DFT results

compound & space group & system & method & remark & atomic spin population (Voronoi partitioning) [electrons] \\
\hline
HfO2 & Pca21 & F on O's site next to Ti on Hf's site, charge +2, spin 1/2, on the O site with 3 Hf at a mean 2.10 Å, about C1 symmetry, nucleus: F with 2 Hf at 2.10 to 2.22 Å and 1 Ti at 2.47 Å, part of the defect, 2.77 Å from the atom with the most spin & PBEsol on HSE06 geometries & the electron may be partly the host's own & -0.001 \\
diamond cubic Si & Fd-3m & (S_Si + S_Si) complex, charge +1, spin 1/2, about D3d symmetry, nucleus: Si with 1 S at 2.30 Å and 3 Si at 2.33 to 2.36 Å, with the most spin, mean of 6 alike & PBEsol on HSE06 geometries & probably depends on the cell's size; sensitive to the k-mesh & 0.043 \\
4H-SiC & P6₃mc & (P_C + Ti_Si) complex, 4H polytype, charge 0, spin 1/2, on the quasi-cubic site of C and the quasi-cubic site of Si, about Cs symmetry, nucleus: P with 3 Si at 2.15 to 2.16 Å and 1 Ti at 2.36 Å, part of the defect, 2.36 Å from the atom with the most spin & PBEsol on HSE06 geometries & not fully relaxed & 0.029 \\